DFT results

When AlVO4 (space group I4_1/amd, tetragonal) (lattice fixed to that of ScVO4) is calculated with DFT (PBEsol), the median optical excitation energy is 5.521 eV. We ran r2SCAN meta-GGA on Mg2PbZnTe4 (space group Pm) and found that its median optical excitation energy is 4.375 eV. When NiN4H6O4 (space group C2/m) (at 2 GPa) is calculated with GAM, the median optical excitation energy is 5.120 eV. We ran DFT (PBEsol) on BiPO4 (space group Cmcm, orthorhombic) and found that its median optical excitation energy is 7.156 eV. We ran N12 on ordered MgS0.25Se0.5Te0.25 (space group C2, monoclinic) and found that its median optical excitation energy is 5.958 eV and its energy relative to the I-42m ordering is 6.065 meV/atom. When CH6N3O4Re (space group P-1) (at 6 GPa) is calculated with r2SCAN+rVV10, the median optical excitation energy is 8.100 eV. We ran rev-vdW-DF2 on HgSnSeTe (space group P63mc) and found that its median optical excitation energy is 2.600 eV. When HfO3 (space group Cmcm) is calculated with MS0, the median optical excitation energy is 10.03 eV. When MgB2GeO6 (space group R-3, rhombohedral) (under 8 GPa pressure) is calculated with r2SCAN+rVV10, the median optical excitation energy is 13.33 eV. When Sb2S3 (space group R-3c, rhombohedral) is calculated with HSE06+BSE, the median optical excitation energy is 4.000 eV. When AuTlI4 (space group C2/m) (at 1 GPa) is calculated with r2SCAN meta-GGA, the median optical excitation energy is 2.149 eV. When InSO3H (space group P-1, triclinic) (lattice fixed to that of InSeO3H) is calculated with DFT (PBEsol), the median optical excitation energy is 6.819 eV. When Al2SSeTe (space group P1, triclinic) is calculated with HSE06 hybrid DFT, the median optical excitation energy is 6.453 eV. When KAlSe2 (space group I4/mcm, tetragonal) is calculated with r2SCAN meta-GGA, the median optical excitation energy is 6.651 eV. We ran r2SCAN meta-GGA on CuAsN2 (space group Fdd2) (I-42d order) and found that its median optical excitation energy is 3.787 eV. When Ba2CdSe2F2 (space group P-4m2, tetragonal) (shear strain of +2.4% between the [100] and [001] directions) is calculated with r2SCAN meta-GGA, the median optical excitation energy is 6.061 eV, the strain energy is 1.414 meV/atom and the shear component of the stress tensor is 0.751 GPa. When Xe (space group Im-3m, cubic) (under 0.5 GPa pressure) is calculated with G0W0+BSE, the median optical excitation energy is 10.88 eV. We ran G0W0+BSE on cubic KCdF3 (space group Pm-3m) and found that its median optical excitation energy is 13.28 eV. We ran LAK on ZnO (space group P3m1, trigonal) and found that its median optical excitation energy is 8.691 eV. We ran r2SCAN+rVV10 on CdI3 (space group C2, monoclinic) (+0.8% (100) biaxial strain) and found that its median optical excitation energy is 5.320 eV. We ran r2SCAN meta-GGA on MgCdAgInS4 (space group Cm, monoclinic) and found that its median optical excitation energy is 6.119 eV. We ran r2SCAN meta-GGA on Pb3Te2Br2 (space group C2/m) (+1.5% biaxial strain in the (001) plane, other dimensions held) and found that its median optical excitation energy is 3.333 eV, its strain energy is 2.629 meV/atom and its average in-plane stress (tensile positive) is 0.746 GPa. We ran r2SCAN meta-GGA on In4Al2Sb3As3 (space group P-4m2, tetragonal) (+1.2% (001) biaxial strain) and found that its median optical excitation energy is 3.636 eV, its strain energy is 2.069 meV/atom and its average in-plane stress (tensile positive) is 0.922 GPa. We ran r2SCAN meta-GGA on ordered In0.25Ga0.5Al0.25Sb (space group Fmm2, orthorhombic) and found that its median optical excitation energy is 3.350 eV and its energy relative to the I-4 ordering is 2.101 meV/atom.